Simulation summary

According to LAK with a full core hole on r²SCAN geometries, an O atom (neighbours Zn at 2.07 Å (which has 4 O), In at 2.11 Å (4 O), In at 2.12 Å (4 O), Zn at 2.23 Å (4 O); 2.32 Å from the defect) at an O vacancy (charge +2; the missing O was bonded to 3 In and 1 Zn; nearest metals In at 2.3 Å, In at 2.4 Å, In at 2.7 Å, Zn at 2.8 Å and Zn at 3.2 Å) in a-In-Zn-O (cation ratio In:Zn = 1:5) (remark: such values missed their lab check; a learned potential made the glass) has a shift of the onset of the O K-edge absorption (relative to the same atom without the defect) of -0.18 eV and a shift of the centroid of the O K-edge absorption (relative to the same atom without the defect) of -0.54 eV.

According to LAK on r²SCAN geometries, InAlP2 (P-4m2) with Mg on 3.12% of the Al sites (3.4×10²⁰ cm⁻³) (ordered alloy, periodic array of neutral dopants, at the undoped r2SCAN lattice, no spin-orbit coupling) (remark: the same calculation in HSE06 missed its lab check) has an optical effective mass of the holes of 0.659 m_e and a unscreened plasma energy of 0.844 eV.

At the PBEsol ΔSCF on r²SCAN+rVV10 geometries level, a surface O atom (bonded to H and Si, and to Ga of the adsorbate; donating an H bond to O; 0.1 Å below the adsorbate-free surface's top heavy atom) beside the adsorbed product of the step O-GaEt2* → O-GaHEt* + CH2=CH2 (earlier: GaEt3 binds at O-H and loses Et as C2H6) on α-cristobalite SiO2(101) surface with 4.9 single silanol groups per nm² (coverage 0.61 × 10¹⁴ cm⁻²) (remark: its lab check passed, but had no case like this; the product may have lower forms) shows a core-level O 1s binding energy (from the vacuum level of the adsorbate-free surface, calibrated to one measured line) of 539.24 eV and a core-level O 1s binding-energy shift (relative to the substrate's own line) of 1.30 eV.

At the r²SCAN on HSE06 geometries level, Sb on the N site in wurtzite aluminum nitride (charge -1, spin 1/2, about Cs symmetry, nucleus: Al with 3 N at 1.92 to 1.93 Å, 1 Sb at 2.41 Å and 2 Al at 2.61 to 2.63 Å, with the most spin) shows a quadrupole coupling eQVzz/h of ²⁷Al of -6.52 MHz and a net spin on the atom (in its Voronoi cell) of 0.289 electrons.

At the r²SCAN+rVV10 level, the reaction SiH2Cl2(g) + H* → SiH2Cl* + HCl(g) (exchange with a surface group; the molecule's Cl atom bonds to the surface group's H atom, and the rest of the molecule stays on the surface) at a surface In atom on H/InN(0001) (H on 3 of every 4 surface atoms, 1.30 nm² slab cell) shows a zero-point correction to the adsorption energy before reaction of 0.02 eV.

At the HSE06 on r²SCAN geometries level, an O atom (bonded to 1 In and 2 Ga; 2.80 Å from the defect) at an O vacancy holding two H (charge 0; as two H on metals; the missing O was bonded to 2 In, 1 Ga and 1 Zn; nearest metals In at 2.0 Å, In at 2.2 Å, Ga at 2.3 Å, Zn at 2.8 Å and Ga at 3.3 Å) in amorphous phase of In-Ga-Zn-O with 3:1:2 cation stoichiometry (remark: such values missed their lab check; a learned potential made the glass; includes a lasting rearrangement of the glass) shows a quadrupole coupling C_Q of ¹⁷O of 5.52 MHz.

According to HSE06, Ni on the Mg site in rock-salt magnesium oxide (charge -1, spin 1/2, about D2h symmetry, nucleus: Mg with 6 O at 1.99 to 2.12 Å, 4.23 Å from the atom with the most spin, mean of 2 alike) has a quadrupole coupling eQVzz/h of ²⁵Mg of -5.83 MHz, a field-gradient asymmetry η of 0.05 and a net spin on the atom (in its Voronoi cell) of 0.001 electrons.

At the DD-PBE0 on HSE06 geometries level, Au on Si's site next to Te on Si's site in diamond cubic Si (space group Fd-3m) (charge 0, spin 1/2, about Cs symmetry, nucleus: Te with 3 Si at 2.56 to 2.57 Å and 1 Au at 2.75 Å, part of the defect, 2.75 Å from the atom with the most spin) (remark: the isotropic part lacks core polarization) shows an isotropic ¹²⁵Te hyperfine coupling a of 58.4 MHz and an axial ¹²⁵Te hyperfine coupling b (A∥ = a + 2b) of 2.24 MHz.